DFT results

aminated monoclinic HfO2(001), with 3.8 bridging NH2 and 3.8 bridging OH per nm², reaction Mo(CO)6 → MoC6O6* (in which its C bonds to the surface's O), 1.06 nm² cell, gas at 10 Pa | transition-state theory on ωB97M-V//r²SCAN+rVV10 (remark: r2SCAN+rVV10 missed its lab check on sticking probabilities; the slab has a lower form; with estimated vibrations) | log10 of the surface reaction rate constant relative to the adsorbed state, k in s⁻¹, T = 250 °C: 4.7